Computed values

compound; space group; functional; result
Ga2V2S5; R-3m; HSE06; calculated band gap 1.30 eV
ScGaHfO5; Pnma, orthorhombic; r2SCAN; "density 6.87 g/cm³; energy above competing phases 57 meV/atom; cohesive energy 6.66 eV/atom"